First-principles data

According to optB86b-vdW, AlW4 (No. 87) has an electronic DOS in a window of about ±0.2 eV centered on the Fermi energy of 0.490 states/eV per atom. At the optPBE-vdW level, Ti2TaGe2Si4 (No. 21) shows an electronic DOS in a window of about ±0.2 eV centered on the Fermi energy of 0.322 states/eV per atom. At the r2SCAN-L level, SrZn2AgGa (I4mm) (on the lattice of SrZn2InGa) shows an electronic DOS in a window of about ±0.2 eV centered on the Fermi energy of 0.510 states/eV per atom. According to WC, Hf2NbRu2Cu (No. 99) has an electronic DOS in a window of about ±0.2 eV centered on the Fermi energy of 0.449 states/eV per atom. According to r2SCAN+D3(BJ)-ATM, hexagonal Pd2Ge (No. 189) (shear strain of +1.8% between the [0001] and [11-20] directions) has an electronic DOS in a window of about ±0.2 eV centered on the Fermi energy of 0.234 states/eV per atom, an E_strain of 1.299 meV per atom and a shearing stress (τ) of 1.545 GPa. At the LDA level, YPdP (No. 194) shows an electronic DOS in a window of about ±0.2 eV centered on the Fermi energy of 0.374 states/eV per atom. According to BLYP, ScHfZr2 (No. 65) has an electronic DOS in a window of about ±0.2 eV centered on the Fermi energy of 1.413 states/eV per atom and a mean Fermi velocity ⟨vF⟩ of 3.817 10⁵ m/s. According to PBEsol, Ta5Pt (C2/m) (+0.75% biaxial strain in the (100) plane) has an electronic DOS in a window of about ±0.2 eV centered on the Fermi energy of 0.671 states/eV per atom, an E_strain of 1.859 meV per atom and an average in-plane stress (tensile positive) of 2.211 GPa. According to HSE06, indium(I) selenide (No. 164) (fixed In2Te cell) has an electronic DOS in a window of about ±0.2 eV centered on the Fermi energy of 0.156 states/eV per atom and a mean Fermi velocity ⟨vF⟩ of 5.989 10⁵ m/s. According to rVV10, BiSbAs2 (No. 160) (ε = +1% along [1-100], all other strain components zero) has an electronic DOS in a window of about ±0.2 eV centered on the Fermi energy of 0.173 states/eV per atom, an E_strain of 0.695 meV per atom and a σ_uniaxial (tensile > 0) of 0.754 GPa. At the optB88-vdW level, iridium monoboride (No. 187) shows an electronic DOS in a window of about ±0.2 eV centered on the Fermi energy of 0.424 states/eV per atom and a mean Fermi velocity ⟨vF⟩ of 4.133 10⁵ m/s. At the LDA level, NiCo4Pd (P2/m) shows an electronic DOS in a window of about ±0.2 eV centered on the Fermi energy of 0.934 states/eV per atom, a spin polarization P close to the Fermi level of -64.77 % and a maximum local spin moment of 1.661 μB. At the r2SCAN+SOC level, CeAu2Cd (No. 225) shows an electronic DOS in a window of about ±0.2 eV centered on the Fermi energy of 0.926 states/eV per atom, a maximum local spin moment of 0.891 μB and a maximum on-site orbital magnetic moment (absolute value) of 0.155 μB. At the HSE06 level, SrNiSn2Si (No. 107) shows an electronic DOS in a window of about ±0.2 eV centered on the Fermi energy of 0.248 states/eV per atom, a VRH shear modulus G of 43.38 GPa, a modulus of elasticity (Hill average) of 108.8 GPa, a C11 of 127.4 GPa, a C12 of 43.78 GPa and a C13 of 48.62 GPa. At the LDA level, Ga3Al5 (No. 65) shows an electronic DOS in a window of about ±0.2 eV centered on the Fermi energy of 0.401 states/eV per atom. According to HISS, TaNb2Rh3 (No. 123) has an electronic DOS in a window of about ±0.2 eV centered on the Fermi energy of 0.636 states/eV per atom.